First-principles data

HSE06 with spin–orbit coupling run on CdMg4S5 [P3m1], valence-band holes finished: thermopower S with 1e+18 carriers/cm³ at 600 K = 578 μV/K, thermopower S with 1e+19 carriers/cm³ at 600 K = 380 μV/K, thermopower S with 1e+20 carriers/cm³ at 600 K = 191 μV/K, thermopower S with 1e+21 carriers/cm³ at 600 K = 54 μV/K